Computed values

Crystal & Symmetry & System & Functional & Remark & Result \\
\hline
GaPt$_{2}$Mg$_{4}$Si & P$\bar{6}$m2 & (11$\bar{2}$0) surface plane, thickness t = 6.5 Å & r2SCAN+SOC & - & near-Fermi-level density of states (DOS, window half-width ≈ 0.2 eV) 0.449 states/eV per atom \\
AuLa$_{4}$Br$_{5}$ & C2/m & (010) surface plane, thickness t = 8.1 Å & PBEsol & - & near-Fermi-level density of states (DOS, window half-width ≈ 0.2 eV) 0.717 states/eV per atom \\
CuAu$_{2}$ & I4/mmm & (001) surface plane, thickness t = 17.2 Å & r2SCAN & doubtful & near-Fermi-level density of states (DOS, window half-width ≈ 0.2 eV) 0.251 states/eV per atom \\
Ga$_{2}$In$_{2}$La$_{3}$ & C2/m & (010) surface plane, thickness t = 8.3 Å & r2SCAN & - & near-Fermi-level density of states (DOS, window half-width ≈ 0.2 eV) 0.832 states/eV per atom \\
ordered W$_{0.5}$Mo$_{0.5}$Ge$_{2}$ & - & (110)-oriented film, approx. thickness 9 Å, Ti instead of the outermost Mo & PBEsol & - & near-Fermi-level density of states (DOS, window half-width ≈ 0.2 eV) 0.769 states/eV per atom \\
LaCu2F6 & C2/m & (110) surface, 11.1 Å film & r2SCAN+D4 & - & near-Fermi-level density of states (DOS, window half-width ≈ 0.2 eV) 0.421 states/eV per atom; electron spin polarization in an energy window around E$_{F}$ -100 %; maximum local spin moment 0.450 μ_B \\
YRh2Sn & P63/mmc & - & r2SCAN+D3(BJ) & - & near-Fermi-level density of states (DOS, window half-width ≈ 0.2 eV) 0.664 states/eV per atom \\
monoclinic CoFeTe4 & No. 10 & - & r2SCAN+rVV10 & - & near-Fermi-level density of states (DOS, window half-width ≈ 0.2 eV) 0.422 states/eV per atom; electron spin polarization in an energy window around E$_{F}$ -4.08 %; maximum local spin moment 2.259 μ_B \\